DFT results

## a-In–Ga–Zn–O with cation ratio In:Ga:Zn = 2:1:1, Ga atom (bonded to 4 O; 3.45 Å from the defect) at interstitial H (charge -1; as a hydroxyl; nearest metals In at 2.8 Å, In at 2.8 Å, In at 2.9 Å, In at 3.0 Å and In at 3.1 Å)
r²SCAN results
remark: not checked against measurements; a learned potential made the glass; it may ionize in a larger cell; metals trap two of the electrons, and in HSE06 such forms are almost never as stable as charge +1; includes a lasting rearrangement of the glass; without the cell's charged background, about 0.2 eV higher per unit of positive charge; with the core hole its sign may differ
initial-state Ga 1s binding-energy shift (relative to its element's mean in the defect-free film): 0.16 eV
initial-state Ga 1s binding-energy shift (relative to the same atom without the defect): 0.03 eV

## amorphous InGaZnO4, Ga atom (bonded to 5 O; 3.51 Å from the defect) at an O vacancy holding two H (charge 0; as two H on metals; the missing O was bonded to 3 In and 1 Zn; nearest metals In at 2.1 Å, In at 2.3 Å, Zn at 2.3 Å, In at 2.4 Å and Zn at 2.9 Å)
r²SCAN results
remark: not checked against measurements; a learned potential made the glass; includes a lasting rearrangement of the glass; with the core hole its sign may differ
initial-state Ga 1s binding-energy shift (relative to its element's mean in the defect-free film): -0.14 eV
initial-state Ga 1s binding-energy shift (relative to the same atom without the defect): -0.05 eV

## amorphous ternary oxide containing gallium and zinc in a mole ratio of 5 to 1, Ga atom (bonded to 4 O; 3.23 Å from the defect) at an O vacancy holding one H (charge -1; as H on metal; the missing O was bonded to 2 Ga and 1 Zn; nearest metals Ga at 1.2 Å, Ga at 1.8 Å, Zn at 2.5 Å, Ga at 3.3 Å and Ga at 3.3 Å)
r²SCAN results
remark: not checked against measurements; a learned potential made the glass; metals trap two of the electrons, and in HSE06 such forms are almost never as stable as charge +1; without the cell's charged background, about 0.2 eV higher per unit of positive charge; with the core hole its sign may differ
initial-state Ga 1s binding-energy shift (relative to its element's mean in the defect-free film): 0.06 eV
initial-state Ga 1s binding-energy shift (relative to the same atom without the defect): 0.04 eV

## amorphous ternary oxide containing indium and gallium in a mole ratio of 1 to 5, Ga atom (bonded to 4 O; 3.79 Å from the defect) at an O vacancy holding one H (charge +1; as H on metal; the missing O was bonded to 1 In and 2 Ga; nearest metals Ga at 1.8 Å, In at 2.2 Å, Ga at 2.3 Å, Ga at 3.4 Å and Ga at 3.7 Å)
r²SCAN results
remark: not checked against measurements; a learned potential made the glass; without the cell's charged background, about 0.2 eV higher per unit of positive charge; with the core hole its sign may differ
initial-state Ga 1s binding-energy shift (relative to its element's mean in the defect-free film): 0.09 eV
initial-state Ga 1s binding-energy shift (relative to the same atom without the defect): 0.01 eV